First-principles data

- HfZrTiO6 (P3m1): DFT (r2SCAN) formation energy -3.55 eV per atom
- L10 PtPd (P4/mmm): PET-OMAD-S (machine-learned potential) formation energy -0.04 eV per atom
- InSnTe2 (P4/mmm, tetragonal): LAK formation energy -0.24 eV per atom
- TiAgCoAl (P4mm, tetragonal): rSCAN (remark: doubtful: it includes the strain energy of another functional's geometry) formation energy -0.26 eV per atom
- Mg3Se2Te (P63mc, hexagonal): DFT-PBEsol formation energy -1.07 eV per atom
- CoZrP2 (P4/nmm, tetragonal): SevenNet-0 (machine-learned potential) formation energy -0.99 eV per atom
- ZrTiSi4 (F222, orthorhombic): optB88-vdW (remark: doubtful: it includes the strain energy of another functional's geometry) formation energy -0.42 eV per atom
- Mn6BP (C2, monoclinic): DFT-PBE formation energy -0.31 eV per atom
- Pb2Hf2P3Cl3 (P-6m2, hexagonal): PET-MAD-S 1.6 (machine-learned potential) formation energy -0.75 eV per atom
- SrZrO3 (P4mm, tetragonal): LAK formation energy -3.62 eV per atom; vs observed: SrZrO3 (Pnma): formation enthalpy -1767.3 kJ/mol (298 K)
- TaVW2S8 (Pmm2, orthorhombic): PBE+D3(BJ) formation energy -1.00 eV per atom
- Ga2NP (Amm2, orthorhombic): r2SCAN+D3(BJ) formation energy 0.04 eV per atom
- Co6TaGeSi (P-6, hexagonal), magnetic ordering: ferromagnetic: DFT (LDA) (remark: doubtful: it includes the strain energy of another functional's geometry) formation energy -0.17 eV per atom
- GeSb2Se2Te2 (I-4m2, tetragonal): SevenNet-0 (machine-learned potential) formation energy -0.09 eV per atom
- Na2Ga2SSe3 (P3m1, trigonal): SevenNet-0 (machine-learned potential) (remark: doubtful: it includes the strain energy of another functional's geometry) formation energy -0.22 eV per atom
- HfZrSiGe (Pm, monoclinic): DFT-PBE (remark: doubtful: it includes the strain energy of another functional's geometry) formation energy -0.79 eV per atom